Task: estimate the r2SCAN result for CsBaSb (Pnma).
Answer: volume 48.6 Å³ per atom

Q: What does r2SCAN give for CeCo2Al6 (P4/mmm)?
A: The volume is 16.2 Å³ per atom.

Q: What does r2SCAN+rVV10 give for BiI3-type vanadium triiodide?
A: The volume is 35.0 Å³ per atom.

Q: What does r2SCAN+U+rVV10 give for CaLaMnO₄ (Aem2)?
A: The volume is 12.9 Å³ per atom.